First-principles data

the Σ57 (871)[-111] symmetric tilt grain boundary in fcc Al was studied in r2SCAN + Landauer transport (remark: this method missed its lab check; may depend on the cell's size), where its specific resistance equals 0.238 fΩ m², its mean electron reflection probability equals 24.6 % and its Landauer conductance per area equals 1.033 ×10¹⁵ S/m².

an isolated pair of neutral Fe and Nb atoms (lowest electronic state found, spin-unrestricted) was studied in scalar-relativistic r2SCAN, where its expectation value of S² (1.2 Å apart) equals 1.03, its expectation value of S² (1.3 Å apart) equals 0.79, its expectation value of S² (1.4 Å apart) equals 1.01, its expectation value of S² (1.5 Å apart) equals 0.96, its expectation value of S² (1.6 Å apart) equals 0.92 and its expectation value of S² (1.8 Å apart) equals 1.87.

the reaction Si2H6* → 2 SiH3* on Si-terminated ZrSi2(021) (axes c < a < b) was studied in r2SCAN+rVV10//rev-vdW-DF2 (remark: the same calculation in rev-vdW-DF2 missed its lab check; a pose with a barely broken bond is lower; DFT didn't follow the whole path), where its activation barrier from the adsorbed reactant equals 0.12 eV.

the reaction Ru(cymene)(chd)* → Ru(chd)* + cymene* on Ru(0001) precovered with 10.1 H per nm² (1.59 nm² cell, chd: 1,3-cyclohexadiene, cymene: p-cymene) was studied in RPBE//rev-vdW-DF2 (remark: the search may have missed a lower arrangement of the layer; the path may rise further; any barrier to entering the layer is left out; only an estimate, as no saddle converged), where its energy of the transition state relative to the gas-phase reactant equals 2.49 eV.